When the (11-20) face of hcp Sn (P63/mmc, No. 194) (11.8 Å film) is calculated with r2SCAN (remark: doubtful), the DOS near E_F (about ±0.2 eV) is 0.553 states/eV per atom.

When the (100) face of Sc-Mo compound ScMo5 (Cmmm, No. 65) (11.1 Å film) is calculated with optPBE-vdW, the DOS near E_F (about ±0.2 eV) is 0.855 states/eV per atom.